First-principles data

Calculations on the gas-phase dissociation Al(OiPr)2⁺ (rearranged) → Al(OiPr)⁺ + OiPr with ωB97M-V//ωB97X-D3(BJ) (remark: not checked against measurements) yield a ΔE_diss(0 K) of 4.89 eV.
With ωB97M-V//ωB97X-D3(BJ), we obtain for the gas-phase dissociation Ni(MeCp)H⁻ → NiH + MeCp⁻ (remark: not checked against measurements; the double hybrid and the other functionals disagree) a ΔE_diss(0 K) of 2.26 eV.
Calculations on the gas-phase dissociation Mo(NtBu)2Br⁺ → Mo(NtBu)Br + NtBu⁺ (rearranged) with ωB97M-V//ωB97X-D3(BJ) (remark: not checked against measurements) yield a ΔE_diss(0 K) of 2.98 eV.
Calculations on the gas-phase dissociation HfBr(NMe2)3⁺ → HfBr(NMe2)2⁺ + NMe2 with ωB97M-V//ωB97X-D3(BJ) (remark: not checked against measurements) yield a ΔE_diss(0 K) of 2.71 eV.
With ωB97M-V//ωB97X-D3(BJ), we obtain for Zr(O)H⁻ formation by gas-phase elimination of atomic H from Zr(O)H2⁻ (remark: not checked against measurements) a ΔE_diss(0 K) of 3.17 eV.
Calculations on the gas-phase dissociation AuMe2(PMe3)⁻ (in loosely held pieces) → AuMe2⁻ + PMe3 with ωB97M-V//ωB97X-D3(BJ) (remark: not checked against measurements) yield a ΔE_diss(0 K) of 0.43 eV.
Calculations on BaCl⁻ formation by gas-phase elimination of atomic Cl from BaCl2⁻ with ωB97M-V//ωB97X-D3(BJ) (remark: not checked against measurements) yield a ΔE_diss(0 K) of 4.92 eV.
Calculations on the gas-phase dissociation Se(CF3)⁻ → Se + CF3⁻ with ωB97M-V//ωB97X-D3(BJ) (remark: not checked against measurements) yield a ΔE_diss(0 K) of 3.75 eV.
Calculations on the gas-phase dissociation TeH(OSiMe3)⁻ → TeH⁻ + OSiMe3 with ωB97M-V//ωB97X-D3(BJ) (remark: not checked against measurements) yield a ΔE_diss(0 K) of 1.68 eV.
With ωB97M-V//ωB97X-D3(BJ), we obtain for the gas-phase dissociation CF3SF5⁺ (in loosely held pieces) → SF5CF2 + F⁺ (parent molecule: trifluoromethylsulfur pentafluoride) (remark: not checked against measurements) a ΔE_diss(0 K) of 12.42 eV.
Calculations on the gas-phase dissociation MoOCl(NH2)⁻ → MoCl(NH2) + O⁻ with ωB97M-V//ωB97X-D3(BJ) (remark: not checked against measurements) yield a ΔE_diss(0 K) of 6.52 eV.
Calculations on the gas-phase fragmentation of GeFBr2⁺ to F⁺ and neutral GeBr2 with ωB97M-V//ωB97X-D3(BJ) (remark: not checked against measurements) yield a ΔE_diss(0 K) of 12.10 eV.
Calculations on the gas-phase dissociation SiFBr3⁻ → SiBr3 + F⁻ with ωB97M-V//ωB97X-D3(BJ) (remark: not checked against measurements) yield a ΔE_diss(0 K) of 4.16 eV.
With ωB97M-V//ωB97X-D3(BJ), we obtain for the gas-phase dissociation RhI(CO)2⁺ → RhI(CO) + CO⁺ (remark: not checked against measurements; a ground state's spin is unsure) a ΔE_diss(0 K) of 7.14 eV.
With ωB97M-V//ωB97X-D3(BJ), we obtain for the gas-phase dissociation SnH3(NHMe)⁻ → SnH3 + NHMe⁻ (remark: not checked against measurements; the ion is at best metastable) a ΔE_diss(0 K) of 2.09 eV.
Calculations on the dissociation of NiF⁺ into Ni and F⁺ in the gas phase with ωB97M-V//ωB97X-D3(BJ) (remark: not checked against measurements) yield a ΔE_diss(0 K) of 12.69 eV.
Calculations on the gas-phase dissociation SiH2(thf)⁺ → SiH(thf)⁺ + H (thf: tetrahydrofuran) with ωB97M-V//ωB97X-D3(BJ) (remark: not checked against measurements) yield a ΔE_diss(0 K) of 2.21 eV.
Calculations on the gas-phase dissociation InMe(NiPr2)⁻ → InMe⁻ + NiPr2 with ωB97M-V//ωB97X-D3(BJ) (remark: not checked against measurements) yield a ΔE_diss(0 K) of 2.52 eV.
With ωB97M-V//ωB97X-D3(BJ), we obtain for the gas-phase fragmentation [FeOCl2]⁺ (rearranged structure) → [FeCl2]⁺ + O (remark: not checked against measurements; the double hybrid and the other functionals disagree; unsure, as CCSD(T) disagrees) a ΔE_diss(0 K) of 2.24 eV.
With ωB97M-V//ωB97X-D3(BJ), we obtain for the fragmentation of gas-phase HfF3(NH3)⁺ to NH3⁺ and neutral HfF3 (remark: not checked against measurements) a ΔE_diss(0 K) of 5.22 eV.
Calculations on the gas-phase dissociation NHiPr⁻ → iPr⁻ + NH (parent molecule: isopropylaminyl radical) with ωB97M-V//ωB97X-D3(BJ) (remark: not checked against measurements) yield a ΔE_diss(0 K) of 4.30 eV.
Calculations on the gas-phase dissociation iPr-amd⁻ → CH3CNCH(CH3)2 + NiPr⁻ (parent molecule: the neutral radical of the N,N'-diisopropylacetamidinato ligand) with ωB97M-V//ωB97X-D3(BJ) (remark: not checked against measurements) yield a ΔE_diss(0 K) of 5.14 eV.
Calculations on the gas-phase dissociation AlF2Br⁺ → AlF2 + Br⁺ with ωB97M-V//ωB97X-D3(BJ) (remark: not checked against measurements) yield a ΔE_diss(0 K) of 4.76 eV.
With ωB97M-V//ωB97X-D3(BJ), we obtain for the gas-phase dissociation IrCp(CO)(PH3)⁻ → Ir(CO)(PH3)⁻ + Cp (remark: not checked against measurements; the ion is at best metastable; a dipole-bound anion wouldn't show in this basis) a ΔE_diss(0 K) of 2.75 eV.